DFT results

r²SCAN+D4 gives RbKAuP (P21/m) a mean electron mass of 0.33 electron masses. HISS predicts that In2GaAsSb2 (P-4m2) has a mean electron mass of 0.04 electron masses. GGA-PBEsol gives Cs2CdCl3I (I4mm) a mean electron mass of 0.48 electron masses. LDA gives Ba5SSe4 (Immm) (remark: doubtful) a mean electron mass of 0.37 electron masses. mBJ predicts that YScAl2N4 (C2/m) (remark: doubtful) has a mean electron mass of 0.44 electron masses. r²SCAN predicts that Y3In3Bi2O14 (C2) has a mean electron mass of 0.32 electron masses. LDA predicts that Rb3BiF6 (R3) has a mean electron mass of 1.91 electron masses. r²SCAN gives InAl4As4Sb (Imm2) a mean electron mass of 0.19 electron masses. HSE06 predicts that Pb2ZnSSe2 (Imm2) (remark: doubtful: the gap is so narrow that the bands may be inverted) has a mean electron mass of 0.22 electron masses. HSE06 gives CdHgZn3S5 (R3m) a mean electron mass of 0.17 electron masses. HSEsol predicts that In6P3As2Sb (Pmm2) has a mean electron mass of 0.05 electron masses. MGGAC predicts that BeZn3S2Se2 (Pm) has a mean electron mass of 0.27 electron masses.